{"compound": "C interstitial near the nitrided SiO2/4H-SiC interface on the polar (0001) and (000-1) faces", "system": "5.6 Å into the amorphous SiO2 from interface 1, the Si face, (0001), of 4H-SiC against nitrided SiO2, bonded to 1 O + 1 Si at charge +2, bonded to 1 O + 2 Si at charge -1", "method": "HISS", "remark": "one site in one model; includes a wider rearrangement of the stack; the same calculation in HSE06 missed its lab check", "transition level above valence band of 4H-SiC (+1/0) [eV]": 0.03, "transition level above valence band of 4H-SiC (0/-1) [eV]": 3.44}
{"compound": "interstitially incorporated C close to where the Al2O3 film meets the 4H-SiC(0001) substrate", "system": "3.1 Å into a-Al2O3 from interface 1 (Si-face 4H-SiC(0001)/Al2O3), coordinated by 1 Al and 2 O in charge state +2, by 4 Al in charge state -4", "method": "HSE06", "remark": "one site in one model; includes a wider rearrangement of the stack; the defect moves or rebonds away from this site; not converged with the cell's size; its depth differs with its charge; this method missed its lab check", "transition level above valence band of 4H-SiC (-3/-4) [eV]": 2.18, "transition level below conduction band of 4H-SiC (-3/-4) [eV]": 0.95, "transition level above valence band of amorphous Al2O3 (-3/-4) [eV]": 4.08, "transition level below conduction band of amorphous Al2O3 (-3/-4) [eV]": 1.36}